DFT results

MgZnSnF6 [P312]
functional: r2SCAN
band gap pressure coefficient: -65.5 meV/GPa
calculated dE_g/d ln V: 4.82 eV
calculated direct-gap volume deformation potential aV: 4.21 eV
bulk modulus B: 73.6 GPa